[r2SCAN] CdSiO3 (R-3c): compression modulus = 258 GPa
[PET-OMAD-S (machine-learned potential)] lanthanum lutetium oxide LaLuO3 (P3m1), ε_[11-20] = +0.75%, uniaxial (remark: doubtful: it relaxed to a cell whose proportions differ from the given one's by over 8%): elastic strain energy = 0.558 meV/atom, applied uniaxial stress (σ > 0 for tension) = 2.011 GPa